Simulation summary

Zr5Si3N in P-31m, neutral Zr vacancy (V_Zr) (17-fold site), 54-atom cell, from the pure elements
functional: DFT-PBEsol
formation energy E_f: 4.79 eV

Cd6SSe4Te in Cm, neutral interstitial H (H_i), 36-atom cell, from the pure elements
functional: DFT (LDA)
remark: doubtful: it includes the strain energy of another functional's geometry
formation energy E_f: 0.93 eV

RaB2PbO6 in R-3, neutral B vacancy (V_B), 30-atom cell, from the pure elements
functional: DFT (r2SCAN)
formation energy E_f: 10.43 eV

Sc6As5Se in C2/m, neutral interstitial Sc (Sc_i), 36-atom cell, from the pure elements
functional: hybrid DFT (HSE06)
remark: doubtful: it includes the strain energy of another functional's geometry
formation energy E_f: 4.74 eV

In5GaSe6 in P3m1, neutral Ga antisite on the In site (Ga_In) (site 4 of 5), 36-atom cell, from the pure elements
functional: r²SCAN+D3(BJ)-ATM+SOC
formation energy E_f: 0.04 eV

ZrTi2N3 in I4/mmm, neutral Ti vacancy (V_Ti), 30-atom cell, from the pure elements
functional: DFT (r2SCAN)
formation energy E_f: 2.41 eV

Si7C5 in Pm, neutral C vacancy (site 5 of 5), 24-atom cell, C-rich
functional: hybrid DFT (HSE06)
remark: doubtful: it includes the strain energy of another functional's geometry
formation energy E_f: 1.76 eV

CrMn2Co in P4/mmm, neutral Mn antisite on the Cr site (Mn_Cr), 32-atom cell, from the pure elements
functional: MACE-MPA-0 (machine-learned potential)
formation energy E_f: -0.01 eV

Hf3Mn8Al in P3m1, neutral Al antisite on the Mn site (Al_Mn) (next to 6 Mn), 36-atom cell, from the pure elements
functional: DFT-PBEsol
formation energy E_f: 0.15 eV

titanium ditelluride in R-3m, neutral Te vacancy (V_Te), 36-atom cell, Ti-rich
functional: MACE-MPA-0 (machine-learned potential)
remark: doubtful: it includes the strain energy of another functional's geometry
formation energy E_f: 0.63 eV

Mn4FeGe3 in P-31m, neutral Ge vacancy (V_Ge), 32-atom cell, from the pure elements
functional: hybrid DFT (HSE06)
remark: doubtful: it includes the strain energy of another functional's geometry
formation energy E_f: 1.02 eV

TaWMo14 in P4/mmm, neutral Ta-on-Mo antisite (site 5 of 5), 32-atom cell, from the pure elements
functional: DFT (r2SCAN)
formation energy E_f: -0.43 eV

NbWIrO9 in P3, neutral interstitial H (H_i), 36-atom cell, from the pure elements
functional: r²SCAN+SOC
remark: doubtful: it includes the strain energy of another functional's geometry
formation energy E_f: -1.91 eV

Y5Ni2Bi in Fmmm, neutral Bi vacancy (V_Bi), 32-atom cell, from the pure elements
functional: DFT (r2SCAN)
formation energy E_f: 3.22 eV

AgCu3In in P-1, neutral Cu vacancy (site 3 of 4), 30-atom cell, from the pure elements
functional: MACE-MPA-0 (machine-learned potential)
formation energy E_f: 0.50 eV

TaP in I41md, neutral Ta interstitial, 36-atom cell, Ta-rich
functional: DFT-PBEsol
formation energy E_f: 6.45 eV

RbPbSbCl6 in P312, neutral interstitial O (O_i), 27-atom cell, from the pure elements
functional: DFT (r2SCAN)
formation energy E_f: 0.35 eV

GeSi5 in R3, neutral Si vacancy (V_Si) (site 5 of 6), 48-atom cell, Si-rich
functional: SevenNet-l3i5 (machine-learned potential)
formation energy E_f: 2.16 eV

La3Co2Sn7 in P2/m, neutral Sn-on-Co antisite, 24-atom cell, from the pure elements
functional: DFT (r2SCAN)
formation energy E_f: 1.69 eV

ordered Sn0.25Ge0.5625Si0.1875 in P1, neutral Si vacancy (V_Si) (next to 3 Ge and 1 Sn), 32-atom cell, from the pure elements
functional: PBEsol+SOC
remark: doubtful: it includes the strain energy of another functional's geometry
formation energy E_f: 1.07 eV

Sc5AlN6 in Pmmm, neutral interstitial O (O_i), 48-atom cell, from the pure elements
functional: DFT (r2SCAN)
formation energy E_f: -0.13 eV

In4Ga3As6Sb in R3m, neutral Sb-on-In antisite (site 4 of 4), 42-atom cell, from the pure elements
functional: DFT-PBEsol
formation energy E_f: 1.72 eV

La3SeO3 in R-3, neutral interstitial La (La_i), 28-atom cell, from the pure elements
functional: SevenNet-0 (machine-learned potential)
remark: doubtful
formation energy E_f: 2.93 eV

MnAu5Zn2 in Pbam, neutral Mn vacancy, 32-atom cell, from the pure elements
functional: hybrid DFT (HSE06)
remark: doubtful: it includes the strain energy of another functional's geometry
formation energy E_f: 0.97 eV

In7As2Sb5 in P1, neutral interstitial Sb (Sb_i), 42-atom cell, from the pure elements
functional: DFT-PBEsol
formation energy E_f: 2.21 eV

Mn7InN2 in P4/mmm, neutral Mn vacancy (site 3 of 4), 40-atom cell, from the pure elements
functional: MACE-MPA-0 (machine-learned potential)
formation energy E_f: 1.36 eV

Sc2SeS in P63/mmc, neutral Se vacancy, 32-atom cell, from the pure elements
functional: DFT (r2SCAN)
formation energy E_f: 4.54 eV

Ba4Au5Ge3 in Cm, neutral Au vacancy (V_Au) (next to 3 Ge), 36-atom cell, from the pure elements
functional: r²SCAN+SOC
remark: doubtful: it includes the strain energy of another functional's geometry
formation energy E_f: 1.69 eV

W2IrPt in P4/mmm, neutral interstitial B (B_i), 36-atom cell, from the pure elements
functional: hybrid DFT (HSE06)
remark: doubtful: it includes the strain energy of another functional's geometry
formation energy E_f: 0.61 eV

LiBaP in P-6m2, neutral P vacancy (V_P), 54-atom cell, from the pure elements
functional: DFT (LDA)
remark: doubtful: it includes the strain energy of another functional's geometry
formation energy E_f: 3.31 eV

ordered Cd0.25Hg0.25Zn0.5S in P-42m, neutral Cd vacancy (V_Cd), 32-atom cell, from the pure elements
functional: WC
remark: doubtful: it includes the strain energy of another functional's geometry
formation energy E_f: 3.70 eV

RbScIn2Cl6 in R3, neutral Sc-on-In antisite (site 2 of 2), 40-atom cell, from the pure elements
functional: DFT (LDA)
remark: doubtful: it includes the strain energy of another functional's geometry
formation energy E_f: -1.18 eV